Simulation summary

model 2 of an amorphous SiO<sub>2</sub> film on amorphous InGaZnO<sub>4</sub>, O atom (bonded to 1 Zn at 1.91 Å and 2 In at 2.10 to 2.23 Å; 2.7 Å from the defect's centre; 1.5 Å into the amorphous InGaZnO4 from the interface) at Cu on Ga's site with added H (charge 0; spin moment 1 μB; 3.6 Å into the amorphous InGaZnO4 from the interface) in a stack | HSE06 ΔSCF (remark: atoms' shifts narrowly missed their lab check; one small model of the interface; the mean of any spin-split line; a lower structure may be missing) | O 1s core-level shift relative to the same atom in the defect-free structure: -0.58 eV
interstitial H near the HfO<sub>2</sub>/GaN(0001) interface, 0.1 Å into the GaN from interface 2, the N face, (000-1), of GaN against HfO2, bonded to 1 N at charge +1, bonded to 2 Hf at charge -1 | HISS (remark: one site in one model; the H stays a proton, with its electrons on the stack's own atoms; the same calculation in HSE06 missed its lab check) | effective Hubbard correlation energy U of the defect at charge 0: -1.93 eV
the reaction SiH3Cl* → SiH3* + Cl* on Si-terminated C54-TiSi2(111) precovered with 3.9 (Cp) per nm², 1.82 nm² cell | RPBE//rev-vdW-DF2 (remark: the layer has a lower arrangement that the search missed; the surface itself rearranges; DFT didn't follow the whole path; the reactant is unbound in this method, so this means little) | activation barrier relative to the adsorbed reactant: 1.52 eV
an extra In atom in amorphous Y2O3, charge 0, mean over cells' lowest sites | HSE06 on r2SCAN geometries (remark: not checked against measurements; a learned potential made the glass) | E<sub>sol</sub> vs. isolated In atom: -0.18 eV
Co<sub>50</sub>W<sub>50</sub> (amorphous), melt-quenched, begun with parallel moments | DFT (PBEsol) (remark: a learned potential made the glass) | density of states at the Fermi level: 1.0 states/(eV atom)
4H-silicon carbide (P6<sub>3</sub>mc), Ge<sub>Si</sub>-V<sub>C</sub> pair, on the hexagonal site of Si and the quasi-cubic site of C, net spin 1 μB at charge +1 and 0 μB at charge 0 | HISS (remark: this method missed its lab check) | (0/+) defect level above the top of the valence band: 2.07 eV | (0/+) defect level below the bottom of the conduction band: 1.61 eV
zinc-blende ZnS (F-43m), Ge on Zn's site, net spin 0 μB at charge +2 and 1 μB at charge +1 | HISS (remark: such barriers missed their lab check, and real ones can be far lower) | non-radiative electron-capture barrier by Marcus theory, starting from charge state +2: 0.24 eV | classical hole trapping barrier from configuration-coordinate potential energy curves, defect charge +1 before capture: 0.46 eV | nonradiative hole capture barrier in the Marcus approximation, charge state +1 before capture: 0.36 eV
monoclinic (P21/c) HfO2 with La on 6.25% of the cation sites and compensating vacancies on 1.56% of the O sites, clamped to the polar phase's (001) plane at -1% biaxial strain, in its own lowest orientation, one quasi-random Hf30La2O63 cell | r2SCAN+rVV10 (remark: not checked against measurements) | ΔE relative to the polar Pca2_1 film: -9.7 meV per formula unit
Si(100)(2×1) with OH–Si–Si–H dimers all oriented the same way in the row, after F replaces 0.8 OH/nm², recoil ejection of SiF from the surface, kick along the outward normal to the group SiF as a whole, which has 3 Si-Si bonds to the surface and whose Si lies 2.11 Å below the highest atom, 1.18 nm² cell at 0 K, one trajectory after a recoil of 8.701 eV | r2SCAN molecular dynamics | atomic-sphere magnetic moment of the SiF group at t = 8.8 fs: 0.00 μB | atomic-sphere magnetic moment of the SiF group at t = 19.3 fs: 0.00 μB | atomic-sphere magnetic moment of the SiF group at t = 29.8 fs: 0.01 μB | atomic-sphere magnetic moment of the SiF group at t = 44.8 fs: 0.01 μB | atomic-sphere magnetic moment of the SiF group at t = 59.8 fs: 0.00 μB | atomic-sphere magnetic moment of the SiF group at t = 79.3 fs: 0.00 μB
indium zinc oxide (amorphous, 1 In per 5 Zn), Zn atom (bonded to 4 O; 3.87 Å from the defect) (the lower in shift of 2 such) at interstitial H (charge +1; as a hydroxyl; nearest metals Zn at 2.4 Å, Zn at 2.4 Å, Zn at 2.6 Å, Zn at 2.6 Å and In at 2.7 Å) | r2SCAN meta-GGA (remark: not checked against measurements; a learned potential made the glass; without the cell's charged background, about 0.2 eV higher per unit of positive charge; with the core hole its sign may differ) | Zn 1s XPS binding energy shift (initial-state approximation) referenced to the mean of all Zn sites in the defect-free film: -0.29 eV | initial-state ΔBE(Zn 1s) vs. the same atom without the defect: 0.04 eV
h-BN (P63/mmc), Mg on B's site next to N on B's site, at the measured lattice, charge +2, spin 1/2, about C1 symmetry, nucleus: N with 3 B at 1.43 to 1.45 Å, 2.4 Å from the atom with the most spin | HSE06 hybrid DFT | p-orbital spin population in the atom's PAW sphere: 0.034 electrons
RuO<sub>4</sub> on Ru/Si-terminated CsCl-type RuSi(110) precovered with 12.3 O atoms per square nanometre, 0.97 nm² cell | rev-vdW-DF2 (remark: this method missed its lab check on clean surfaces; the surface itself rearranges; the layer rearranges into a higher form than its reference, and a lower one may exist; an adsorbed state may be short-lived; the layer has a lower arrangement that the search missed; the search may have missed a lower arrangement of the layer; may include a further rebuilding of the surface) | adsorption energy (negative values indicate binding): -4.31 eV | coverage-induced change in adsorption energy from the clean surface (positive if weaker): 0.43 eV